| Formula | Symmetry | System | Theory | Remark | Effective mass of electrons [m_e] |
|---|---|---|---|---|---|
| Pb$_{5}$S$_{2}$Se$_{2}$Te | R3m | - | PBEsol | doubtful: the gap is so narrow that the bands may be inverted | 0.11 |
| Al$_{2}$NP | P$\bar{4}$m2 | - | PBEsol+D4 | - | 0.33 |
| Cs2AsBr5 | I4mm, #107 | - | r2SCAN+D3(BJ) | - | 0.73 |
| YSc$_{4}$InN$_{6}$ | Pm | - | PBEsol | - | 0.25 |
| Ca$_{2}$RuH$_{6}$ | Fm$\bar{3}$m | keeping the Sr$_{2}$RuH$_{6}$ lattice | r2SCAN | - | 0.71 |
| Sc2In2GaN5 | C2/m | - | r2SCAN | doubtful | 0.20 |
| K$_{3}$H$_{3}$Br$_{2}$ClI$_{3}$ | P1 | - | PBEsol | - | 0.37 |
| Ir4Bi4SeS3 | R3 | - | r2SCAN | - | 0.40 |
| Na2PbHgCl6 | R3 | - | vdW-DF2 | - | 1.52 |
| SnZnTe$_{2}$ | P3m1 | - | r2SCAN | - | 0.30 |
| CsRbCdCa2O4 | Cm | - | PBEsol | - | 0.35 |
| KRhO$_{2}$ | P6$_{3}$/mmc | - | PBEsol | - | 1.25 |
| Ba3ZnO4 | Cmmm | - | HLE17 | - | 0.46 |
| Cu$_{2}$Ga$_{2}$TeS$_{3}$ | C2 | - | HSE12s | - | 0.19 |
| KNaCa$_{2}$Cl$_{2}$Br$_{4}$ | Amm2 | - | r2SCAN+D3(BJ) | - | 0.77 |
| rubidium dibromoiodide | R$\bar{3}$m | - | PBEsol+D4 | - | 0.67 |
| Pb$_{5}$S$_{4}$Se | I4/mmm | - | BEEF-vdW | - | 0.18 |
| K$_{3}$RbBeSb$_{2}$ | R3m | - | PBEsol | - | 0.25 |
| GaAlNSb | Cc | - | LDA | - | 0.09 |
| Zn$_{4}$S$_{2}$SeTe | I$\bar{4}$ | - | PBEsol | - | 0.12 |
| LiZrIrSn | F-43m | - | mBEEF | - | 0.98 |
| Mg$_{2}$Si$_{3}$GeO$_{10}$ | P$\bar{1}$ | - | r2SCAN | - | 0.43 |
| LiLuPdSn | F-43m | - | r2SCAN+rVV10 | - | 0.48 |
| Rh$_{4}$As$_{4}$SO$_{3}$ | Cm | - | HISS | - | 0.75 |
| KSr2O6I | R-3 | - | vdW-DF3-opt2 | - | 0.57 |
| Ti$_{3}$Pt$_{3}$Ge$_{2}$Pb | I$\bar{4}$m2 | - | mBJ | doubtful | 2.78 |
| CdZnSi$_{2}$Sb$_{4}$ | I$\bar{4}$ | - | PBEsol | - | 0.03 |
| NaBiHf$_{2}$O$_{6}$ | R3 | - | TASK | - | 0.61 |
| Na$_{3}$TaSSe$_{3}$ | R3m | - | r2SCAN | - | 2.16 |
| Mg2Cd2HgTe5 | R3m | - | PBEsol | - | 0.06 |
| MgHg$_{2}$Zn$_{3}$S$_{6}$ | Cm | - | r2SCAN+rVV10 | - | 0.17 |
| Na$_{2}$LiOCl | P4/mmm | - | PBEsol | - | 0.39 |